First-principles data

HSE06+D3 gives a freestanding sheet of HfZrSSe₃ in Cm (3L) an average nearest-neighbor distance ⟨dNN⟩ of 2.600 Å, a z_max − z_min of the atomic positions of 15.76 Å and a mean spacing of neighbouring layers of 6.301 Å.

r²SCAN gives a (101̄0) slab of LiYCu₂P₂ in P3̄m1 (3.4 Å thick film) an average nearest-neighbor distance ⟨dNN⟩ of 2.345 Å, a distance between the top and bottom atomic planes of the slab of 2.222 Å and a minimum interatomic distance of 2.233 Å.

r²SCAN gives a (100) slab of PdAg₂ in Pnma (11.5 Å thick film) an average nearest-neighbor distance ⟨dNN⟩ of 2.740 Å, a distance between the top and bottom atomic planes of the slab of 10.19 Å and a minimum interatomic distance of 2.665 Å.

HSE06 predicts that a (001) slab of CsLiI₂ in P4/nmm (10.5 Å thick film) has an average nearest-neighbor distance ⟨dNN⟩ of 3.091 Å, a distance between the top and bottom atomic planes of the slab of 7.315 Å and a minimum interatomic distance of 2.693 Å.

PBEsol gives a slab cut parallel to the (100) plane of ZrVSb (thickness ≈ 8 Å, indices referred to the ordered cell, P substituted for the outermost Sb) (remark: doubtful) an average nearest-neighbor distance ⟨dNN⟩ of 2.613 Å, a z_max − z_min of the atomic positions of 5.530 Å and a distance from a substituted site to the nearest host atom in the film of 2.474 Å.

HSE06 gives a (110) slab of MgZn₂O₃ in C222₁ (12.9 Å thick film) an average nearest-neighbor distance ⟨dNN⟩ of 1.938 Å, a distance between the top and bottom atomic planes of the slab of 12.18 Å and a minimum interatomic distance of 1.876 Å.

r²SCAN predicts that a (110) slab of TiPdCuIn in F4̄3m (11.1 Å thick film) has an average nearest-neighbor distance ⟨dNN⟩ of 2.673 Å, a distance between the top and bottom atomic planes of the slab of 9.196 Å and a minimum interatomic distance of 2.624 Å.

r²SCAN predicts that a (100) slab of Y₅Sn₃ in I4/mcm (11.9 Å thick film) has an average nearest-neighbor distance ⟨dNN⟩ of 3.111 Å, a distance between the top and bottom atomic planes of the slab of 10.92 Å and a minimum interatomic distance of 2.978 Å.

HSE06 predicts that the (001) surface of BiAlO3 in Pcca (19.6 Å film) has an average nearest-neighbor distance ⟨dNN⟩ of 1.844 Å, a distance between the top and bottom atomic planes of the slab of 17.86 Å and a minimum interatomic distance of 1.706 Å.

HSE06 gives a (101̄1) slab of MgZn₂N₂ in P3̄m1 (5.1 Å thick film) an average nearest-neighbor distance ⟨dNN⟩ of 2.073 Å, a distance between the top and bottom atomic planes of the slab of 3.686 Å and a minimum interatomic distance of 1.987 Å.

HSE06 predicts that a (010) slab of PbCd₂Se₃ in C2/c (18.5 Å thick film) has an average nearest-neighbor distance ⟨dNN⟩ of 2.788 Å, a distance between the top and bottom atomic planes of the slab of 16.62 Å and a minimum interatomic distance of 2.670 Å.

PBEsol predicts that a (100) slab of NiIn₃ in P4₂/mnm (13.5 Å thick film) has an average nearest-neighbor distance ⟨dNN⟩ of 2.605 Å, a distance between the top and bottom atomic planes of the slab of 12.11 Å and a minimum interatomic distance of 2.478 Å.